First-principles data

r2SCAN+rVV10 run on monoclinic LaO(IO3) (P21/c) finished: density = 5.94 g/cm³, energy above competing phases = 55 meV/atom, cohesive energy = 4.72 eV/atom
r2SCAN run on monoclinic Li4TiGeO6 (C2/c) finished: magnetic moment = 0.00 μB per atom
Boltzmann equation in r2SCAN run on tetragonal dizinc titanate, temperature: 300 finished: mean lattice thermal conductivity at 300 K by the Boltzmann equation in r2SCAN = 4.99 W/(m K), lattice thermal conductivity in r2SCAN at 300 K in the worst direction = 4.90 W/(m K), ratio of the best direction's lattice thermal conductivity to the worst's at 300 K by the Boltzmann equation in r2SCAN = 1.06, mean width of the phonons, as a share of their frequency, at 300 K by the Boltzmann equation in r2SCAN = 4.6 %, share of the lattice thermal conductivity that is tunnelling between modes at 300 K by the Boltzmann equation in r2SCAN = 15 %
HSE06 run on K2O (Pnma) finished: calculated band gap = 3.83 eV